PBEsol+D3 predicts that Rb2BaSiSe4 (I-42m) has a lowest zone-centre optic mode frequency (negative when imaginary) of -38.68 cm^-1. PBEsol gives CsNbCl$_{6}$ (R$\bar{3}$m, No. 166) a lowest zone-centre optic mode frequency (negative when imaginary) of -28.06 cm^-1. SevenNet-0 (machine-learned potential) gives HfZrW2C2N2 (C2/m) a lowest zone-centre optic mode frequency (negative when imaginary) of -100.3 cm^-1. PET-MAD-S 1.6 (machine-learned potential) predicts that Pb$_{5}$Zn$_{2}$Se$_{3}$Te$_{4}$ (Imm2, No. 44) has a lowest zone-centre optic mode frequency (negative when imaginary) of -124.5 cm^-1. PET-OMat-S (machine-learned potential) gives Au$_{6}$Si (P4/mmm, No. 123) a lowest zone-centre optic mode frequency (negative when imaginary) of 42.81 cm^-1. PET-OMat-S (machine-learned potential) predicts that HfCr$_{4}$Ga$_{3}$ (P4/mmm, No. 123) has a lowest zone-centre optic mode frequency (negative when imaginary) of 77.77 cm^-1. SevenNet-l3i5 (machine-learned potential) predicts that Cu$_{7}$Au$_{2}$ (P$\bar{3}$1m, No. 162) has a lowest zone-centre optic mode frequency (negative when imaginary) of 52.53 cm^-1. r²SCAN gives cotunnite (PbCl$_{2}$) (under +2.25% shear between [010] and [100]) a lowest zone-centre optic mode frequency (negative when imaginary) of 24.53 cm^-1, an average high-frequency dielectric constant of 4.557 and a static refractive index n(0) averaged over directions of 2.135. As measured, unstrained PbCl2 (Pnma) has an electronic permittivity of 4.5 (square of refractive index). As measured, unstrained PbCl2 (cotunnite, Pnma) has a refractive index of 2.199 (at 589 nm).